DFT results

According to PET-MAD-S 1.6 (machine-learned potential), VWMoSi6 in Fmm2 (+6.75% shear strain between [100] and [010]) has a strain energy E$_{s}$ of 38.89 meV/atom and a shearing stress of 13.92 GPa.
According to DFT (PBEsol), an ultrathin sheet of Bi$_{4}$GeSnTe$_{8}$ (uniaxial ε = +1% along the shortest lattice translation) has a strain energy E$_{s}$ of 0.499 meV/atom and a uniaxial stress as force per unit width (positive for tension) of 0.752 N/m.
According to r2SCAN meta-GGA, C$_{6}$SiTa$_{5}$V$_{2}$ in R3m (+3% biaxial strain in (0001), no Poisson relaxation) (remark: doubtful) has a strain energy E$_{s}$ of 39.24 meV/atom.
At the EAM (force field) level, MoW$_{6}$ in Fmmm (-2% biaxial strain parallel to (010)) shows a strain energy E$_{s}$ of 23.38 meV/atom and a mean biaxial stress (tension positive) of -12.25 GPa.
At the DFT (PBEsol) level, wurtzite indium arsenide in P6$_{3}$mc (+0.5% biaxial strain parallel to (11$\bar{2}$0)) shows a strain energy E$_{s}$ of 0.403 meV/atom and a mean biaxial stress (tension positive) of 0.495 GPa.
According to DFT (PBE), Si4CGe3 in Pm (+2.4% uniaxial strain along [001]) has a strain energy E$_{s}$ of 6.677 meV/atom and a σ (uniaxial, tension positive) of 4.748 GPa.
At the MACE-MPA-0 (machine-learned potential) level, MgZnGe2O6 in R3 (+2% biaxial strain in the (0001) plane, other dimensions held) shows a strain energy E$_{s}$ of 11.07 meV/atom and a mean biaxial stress (tension positive) of 8.318 GPa.
According to SevenNet-0 (machine-learned potential), NaLaTi2O6 in I-42m (-2.4% biaxial strain in the (001) plane) has a strain energy E$_{s}$ of 11.86 meV/atom and a mean biaxial stress (tension positive) of -6.783 GPa.
At the rVV10 level, Ge$_{2}$SeTe in Pmc2$_{1}$ (+2.4% biaxial strain in (001), no Poisson relaxation) shows a strain energy E$_{s}$ of 7.809 meV/atom and a mean biaxial stress (tension positive) of 1.757 GPa.
According to PET-OMAD-S+D3(BJ) (machine-learned potential), indium monotelluride in P6$_{3}$/mmc (uniaxial strain ε = +1.5% along [11$\bar{2}$0]) has a strain energy E$_{s}$ of 0.894 meV/atom and a σ (uniaxial, tension positive) of 0.579 GPa.
According to DFT (PBEsol), Tl8C4Te2SeS in R3m (-1% biaxial strain in the (11-20) plane) has a strain energy E$_{s}$ of 1.247 meV/atom and a mean biaxial stress (tension positive) of -0.832 GPa.
At the DFT (PBEsol) level, ferruccite (sodium tetrafluoroborate) (-0.5% biaxial strain parallel to (100)) shows a strain energy E$_{s}$ of 0.218 meV/atom and a mean biaxial stress (tension positive) of -0.311 GPa.
According to r2SCAN meta-GGA, Ba2ZrPbO6 in Fm-3m (+1.5% biaxial strain in the (111) plane) has a strain energy E$_{s}$ of 5.264 meV/atom and a mean biaxial stress (tension positive) of 3.895 GPa.
According to DFT (PBE), magnesium germanium nitride in R3m (+1.5% biaxial strain parallel to (0001)) has a strain energy E$_{s}$ of 4.930 meV/atom and a mean biaxial stress (tension positive) of 3.979 GPa.
At the Buckingham (force field) level, anatase titanium dioxide (+1% biaxial strain in (110), no Poisson relaxation) shows a strain energy E$_{s}$ of 2.515 meV/atom and a mean biaxial stress (tension positive) of 3.480 GPa.
According to PET-OMat-S (machine-learned potential), CGeSi$_{3}$ in Cm (+2% biaxial strain parallel to (001)) has a strain energy E$_{s}$ of 8.221 meV/atom and a mean biaxial stress (tension positive) of 3.926 GPa.